Computed values

BN (space group F-43m), O on N's site next to a vacancy of B, charge -1, spin 1/2, about Cs symmetry, nucleus: B with 4 N at 1.47 to 1.59 Å, 3.06 Å from the atom with the most spin, mean of 2 alike by r²SCAN on HSE06 geometries (remark: in a test radical the isotropic part was over 25% off the all-electron value) -> isotropic ¹¹B hyperfine coupling a -4.88 MHz, axial ¹¹B hyperfine coupling b (A∥ = a + 2b) 0.75 MHz